Calculated properties

formula  space group  case  theory  remark  result
cleavage of the Si–Si bond in the Si cluster model Si(SiH3)F2-SiH3 by aqueous HF2⁻  -  4 extra explicit H2O, [etchant] = 1 M, associative alternative to the lowest pathway found  LC-ωPBE-D3(BJ)/SMD//B3LYP-D4  this method missed its lab check; rough, as a constrained structure stands in for a saddle  activation free energy at 25 °C (largest rise from the reactants or any earlier minimum) 74.6 kJ/mol
monoclinic ZrO2  -  complex formed by germanium at the zirconium position and germanium at the zirconium position (Ge_Zr–Ge_Zr), charge +1, spin 1/2, about Ci symmetry, nucleus: Zr with 7 O at 2.01 to 2.31 Å, 2.26 Å from the atom with the most spin, mean of 2 alike  HSE06  -  ⁹¹Zr nuclear quadrupole coupling constant (NQCC) -35.3 MHz; asymmetry of the EFG tensor 0.22; atomic spin population (Voronoi partitioning) -0.002 electrons; integrated s spin density inside the atomic PAW sphere -0.001 electrons; integrated d spin density inside the atomic PAW sphere -0.003 electrons
amorphous Ga-Zn oxide (Ga:Zn = 1:2)  -  O atom (neighbours Ga at 1.91 Å (which has 3 O), Zn at 1.94 Å (4 O), Zn at 2.00 Å (4 O), Zn at 2.00 Å (3 O); 2.5 Å from the defect) at an O vacancy holding one H (charge +1; as H on metal; the missing O was bonded to 1 Ga and 3 Zn; nearest metals Ga at 1.7 Å, Zn at 2.2 Å, Zn at 2.3 Å, Zn at 2.6 Å and Zn at 3.4 Å)  HSE06 ΔSCF on r²SCAN geometries  not checked against measurements; a learned potential made the glass; without the cell's charged background, about 0.2 eV higher per unit of positive charge  O 1s XPS binding energy shift vs. the mean over O atoms in the defect-free film 0.25 eV
hexagonal GaN  -  rhodium at an interstitial site (Rh_i), charge 0, spin 1/2, about C1 symmetry, nucleus: Rh with 3 N at 1.92 to 2.29 Å and 5 Ga at 2.21 to 2.62 Å, part of the defect and with the most spin  DD-PBE0 on HSE06 geometries  transition-metal guests' couplings missed their lab check; the orbital term is left out, and may be large  Fermi contact hyperfine coupling of ¹⁰³Rh 36.5 MHz; anisotropic ¹⁰³Rh hyperfine constant b (A∥ = a + 2b) 19.3 MHz
bare TiN(100)  -  ordered monolayer of the phosphonic acid C11H26NO3P (R-PO(OH)2 → RPO3H* + ½ H2, R = 11-aminoundecyl), 3.2 molecules per nm², 2 per cell  rev-vdW-DF2  -  number of gauche defects in the chains 0 per cell; average number of bonds formed with the substrate 2 per molecule; average O(molecule)–Ti(surface) bond distance 2.08 Å
monoclinic HfO2  -  osmium at the hafnium position (Os_Hf), charge +1, spin 3/2, about C1 symmetry, nucleus: O with 1 Os at 1.89 Å and 2 Hf at 2.11 to 2.20 Å, 1.89 Å from the atom with the most spin  PBEsol on HSE06 geometries  -  a_iso(¹⁷O) -2.76 MHz; ¹⁷O anisotropic hfi parameter (A∥ − a)/2 5.41 MHz; CQ(¹⁷O) -3.79 MHz; atomic spin population (Voronoi partitioning) 0.213 electrons
In2O3 (Ia-3) doped with antimony to 4.8×10²⁰ cm⁻³ (1.56% of the indium sites)  -  neutral dopant in a periodic supercell, site coordinated by 6 O, undoped r2SCAN lattice parameters, without SOC  TASK on r²SCAN geometries  not checked against measurements  number of free electrons per dopant atom 2
cubic InP  F-43m, no. 216  arsenic at the indium position (As_In), M_tot = 1 μ_B at q = +1, M_tot = 0 μ_B at q = 0  HISS  -  total mass-weighted distortion ΔQ (+1/0) 1.69 amu^½ Å; peak atomic displacement for the +1/0 charge-state pair 0.09 Å
OsSi  Pm-3m  randomly placed Os atoms on Si sites, 6.1 per 100 lattice sites, or 12% of the Si sites, begun with parallel moments  r²SCAN on PBEsol geometries  this functional tends to overestimate metals' moments; relaxed without spin  average local moment magnitude 0.01 μB; highest absolute value of the atom-resolved magnetic moments mi 1.20 μB
surface reaction HCOOH_ads → COOH_ads + H_ads on Mo(110) with 3.6 × 10¹⁴ cm⁻² of preadsorbed PF3  -  1.12 nm² of surface per periodic cell  harmonic transition-state theory on optB88-vdW//rev-vdW-DF2  the same calculation in rev-vdW-DF2 missed its lab check on clean surfaces' barriers  log10(kf/s⁻¹) at 200 °C 9.7; log10(kf/s⁻¹) at 300 °C 10.4; log10(kf/s⁻¹) at 400 °C 10.9; log10 of the reverse rate constant in s⁻¹ at 300 °C, per site at unit coverages 5.7
Y-for-Ni substitution in amorphous Ni55W45  -  unweighted average over sites  RPBE on r²SCAN geometries  not checked against measurements; a learned potential made the glass; some hops differ from the host atom's; only 1 site gave a value; sites were chosen for an easy hop of the host's atom  defect-pair binding energy with a neighbouring V_Ni (positive: attractive, negative: repulsive) -0.27 eV
uncovered (111) face of palladium  -  N atom (in NH2; bonded to 2 H, and to 2 Pd of the surface) of the adsorbed product of the step NH3 → NH2* + H* (NH3 dissociates at a bond to H), areal coverage of 0.95 per square nanometer  RPBE ΔSCF on r²SCAN+rVV10 geometries  not checked against measurements; the product may have lower forms  XPS chemical shift of N 1s vs. N bonded to 3 H in NH3(g) (adsorbate-free surface work function added) -2.65 eV
HfZrO4  Pc, no. 7  complex formed by fluorine at the oxygen position and yttrium at the zirconium position (F_O–Y_Zr), polar orthorhombic phase, Hf and Zr in alternate (001) planes, charge -1, spin 1/2, on the O site with 1 Hf and 2 Zr at a mean 2.11 Å, about C1 symmetry, nucleus: Hf with 7 O at 2.06 to 2.23 Å, 3.39 Å from the atom with the most spin  DD-PBE0 on HSE06 geometries  hardly checked against measurements for such a metal; this charge is never the stable one; the isotropic part lacks core polarization  isotropic hyperfine coupling constant of ¹⁷⁷Hf 25.9 MHz; axial part (A∥ − A_iso)/2 of the ¹⁷⁷Hf hyperfine tensor -0.85 MHz
clean rutile SnO2 (110) surface  -  ordered monolayer of the phosphonic acid C11H25O4P (R-PO(OH)2 → RPO3H* + H*, R = 11-hydroxyundecyl, H* on a surface anion), 2-molecule cell, 4.66 molecules/nm²  rev-vdW-DF2  not checked against measurements; sensitive to the slab's thickness; not every molecule is bonded to the surface; a proton has passed between the heads, so the equation gives their average form  reaction energy per molecule relative to the uncoated surface and gas-phase molecules (negative = favorable) -3.53 eV; SAM formation energy per area vs the unfunctionalized surface and gas-phase precursor (favorable when negative) -16.5 eV/nm²
B-Ta2O5  C2/c, no. 15  boron at the oxygen position (B_O), 8f Wyckoff site, 2 Ta neighbours, mean distance 1.92 Å  r²SCAN with HSE06 band edges  a charge may not be stable; the host's gap is unsure  (−/2−) defect level above the top of the valence band 4.17 eV; (−/2−) defect level below the bottom of the conduction band 0.57 eV
Si dangling bond back-bonded to three Si atoms near the HfO2/Si(001) interface  -  0.6 Å into the Si from interface 1, the upper (001) face of Si against HfO2, total charge 0, reaction: Si-H + H′2 → Si-H′ + HH′  RPBE  one path at one site in one model; an end point may not be fully relaxed; more than one step, with one saddle converged; the same calculation in HSE06 missed its lab check  ETS − [E(neutral passivated site) + E(H2, gas)] 2.75 eV
InGaZnO4 quenched into the amorphous state at 3 K ps⁻¹  -  O atom (neighbours Ga at 1.90 Å (which has 4 O), Ga at 1.98 Å (5 O), In at 2.20 Å (5 O), In at 2.23 Å (5 O); 2.24 Å from the defect) at an O vacancy (charge +2; the missing O was bonded to 3 In; nearest metals In at 1.9 Å, In at 2.3 Å, In at 2.3 Å, Ga at 3.0 Å and Ga at 3.5 Å)  r²SCAN with a full core hole  such values missed their lab check; a learned potential made the glass  ΔE_onset (O K-edge XAS, relative to the same atom without the defect) 0.00 eV; O K-edge absorption centroid shift relative to the same atom without the defect -0.39 eV
O vacancy close to the Ge(001)/HfO2 interface  -  3.5 Å deep in a-HfO2 on the lower Ge(001) face, interface 2, 3 Hf neighbours  TASK  one site in one model; shallow levels aren't counted; the defect moves or rebonds away from this site; a lower structure may be missing  ground-state charge state in the p-type limit (EF at the Ge VBM) 2 e; thermodynamically stable charge state for EF at the Ge CBM 0.00 e
hydrogen-terminated silicon (111) surface (one H per topmost atom) after uptake of 5.2 HCl per square nanometer  -  recoil ejection of SiHCl2 from the surface, one run with SiHCl2 recoiling as a unit at an initial 4.954 eV along the outward normal, bound to the surface by 1 Si–Si bond, its Si starting 2.82 Å below the uppermost atom, 1.15 nm² supercell at 0 K  r²SCAN molecular dynamics  -  restoring force on SiHCl2 at 346.19 fs 0.02 eV/Å; restoring force on SiHCl2 at 477.92 fs 0.02 eV/Å
Ir  Fm-3m, no. 225  V randomly substituted for Ir, 2.9 for every 100 atomic sites of the perfect crystal  r²SCAN on PBEsol geometries  -  approximate Ir share of the projected DOS at the Fermi level 97 %; approximate V share of the projected DOS at the Fermi level 3 %
perovskite CaTiO3 with 6 Ca replaced by Sr and 6 Ti by Zr in a supercell of 8 formula units  -  single quasirandom supercell with P1 symmetry at zero stress, pseudocubic axes a, b, c from shortest to longest  LDA  not checked against measurements  lattice parameter along the a axis 3.971 Å; b-axis lattice constant 3.982 Å; cell parameter along the c axis 4.015 Å; V per formula unit 63.48 Å3
lone Mg ad-atom on W(100)  -  -  RPBE  the same calculation in r2SCAN+rVV10 missed its lab check on metal adatoms  adsorption energy relative to the free atom (negative = bound) -1.971 eV
otherwise clean Si(001)-2×1, with its top layer of Ge  -  reaction CH2* → CH* + H* (decomposition of an adsorbed fragment; the group's H moves to a surface Ge atom that is two bonds from its site) bridging the two atoms of one dimer (Ge and Ge), 2.36 nm² cell  r²SCAN+rVV10  this method missed its lab check on barriers  barrier height ΔE‡ 2.62 eV; reverse activation barrier Ea,r 1.40 eV
the reactant complex of the gas-phase protolysis Co(tmeda)Cl2 + (CH3)2NNH2 → Co(CH3N(CH3)NH)(tmeda)Cl + HCl  -  quartet; tmeda: tetramethylethylenediamine  ωB97M-V//ωB97X-D3(BJ)  not checked against measurements  ΔH(298 K) relative to separated reactants -72.0 kJ/mol
amorphous multicomponent oxide with In, Ga and Zn cations in a mole ratio of 3:2:1  -  Zn atom (neighbours O at 1.93, 1.97 and 2.03 Å; H at 1.64 Å; nearest metal Zn at 3.12 Å; 1.64 Å from the defect) at an O vacancy holding one H (charge +1; as H on metal; the missing O was bonded to 1 In, 1 Ga and 1 Zn; nearest metals Ga at 1.8 Å, Zn at 1.9 Å, In at 2.3 Å, Ga at 3.2 Å and Ga at 3.5 Å)  r²SCAN  such values missed their lab check; a learned potential made the glass  C_Q (e²qQ/h) of ⁶⁷Zn 18.5 MHz; asymmetry ηQ of the quadrupole coupling tensor 0.75
zero-bias junction of w-AlN(0001) with Ti-terminated TiN(111) on both sides  -  8 cation planes thick, rock-salt TiN strained to fit the film, abrupt single-domain model, with 1 N added for each outermost cation at its top interface  PBEsol with a finer k-mesh on r²SCAN+rVV10 geometries  not checked against measurements; an electrode reconstructed  energy per unit area for upward polarization relative to downward -4.38 J m⁻²
InAl3P4  P-43m  interstitial Mo, an ordered alloy  r²SCAN  the spin is unsure; a lower state may be missing  no. of unpaired e⁻ (charge +3) 3; no. of unpaired e⁻ (charge +2) 2; no. of unpaired e⁻ (charge +1) 1; no. of unpaired e⁻ (charge 0) 0.0; local magnetic moment on the Mo atom in charge state +3, within its PAW sphere 2.15 μB; local magnetic moment on the Mo atom in charge state +2, within its PAW sphere 1.42 μB
the gas-phase ligand exchange Ti(N(CH3)2)3Cp + Zn(C2H5)2 → Ti(N(CH3)2)2(C2H5)Cp + Zn(N(CH3)2)(C2H5)  -  -  ωB97M-V//ωB97X-D3(BJ)  -  Eckart tunneling correction factor for the highest transition state at 100 °C 1; Eckart tunneling correction factor for the highest transition state at 200 °C 1; Eckart tunneling correction factor for the highest transition state at 300 °C 1; Eckart tunneling correction factor for the highest transition state at 400 °C 1
bare hexagonal La2O3(0001)  -  surface O atom (bonded to 3 La, and to Hf of the adsorbate; 0.2 Å above the adsorbate-free surface's top heavy atom) beside intact adsorbed Hf(NMe2)4, coverage 0.83 per nm²  r²SCAN on r²SCAN+rVV10 geometries  -  ground-state q_Bader(O) -1.38 e
amorphous multicomponent oxide with In, Ga and Zn cations in a mole ratio of 1:3:6  -  O atom (bonded to 2 Ga and 2 Zn; 2.73 Å from the defect) at an O vacancy (charge +2; the missing O was bonded to 1 Ga and 3 Zn; nearest metals Zn at 2.3 Å, Zn at 2.5 Å, Zn at 2.6 Å, Ga at 2.8 Å and Zn at 3.2 Å)  HSE06 on r²SCAN geometries  such values missed their lab check; a learned potential made the glass; includes a lasting rearrangement of the glass  nuclear quadrupole coupling constant C_Q of ¹⁷O 4.03 MHz
β-Ga2O3  C2/m, no. 12  selenium at the oxygen position (Se_O), 3-coordinated O site (2 octahedral Ga neighbours), q = +2, off-center Se  r²SCAN  -  minimum principal value of the onsite force-constant tensor Φii of the selenium atom 10.7 eV/Å²; on-site IFC of Se (intermediate axis) 19.6 eV/Å²; on-site IFC of Se (stiffest axis) 20.5 eV/Å²
gas-phase proton-transfer reaction SiF(CH3)3 + HF → SiF2(CH3)2 + CH4  -  -  transition-state theory with Eckart tunneling on ωB97M-V//ωB97X-D3(BJ)  this method missed its lab check on rates  log10 of the reaction efficiency k/k_coll at 100 °C in the high-pressure limit -21.0; log10 of the reaction efficiency k/k_coll at 200 °C in the high-pressure limit -17.5; log10 of the reaction efficiency k/k_coll at 300 °C in the high-pressure limit -15.2; log10 of the reaction efficiency k/k_coll at 400 °C in the high-pressure limit -13.5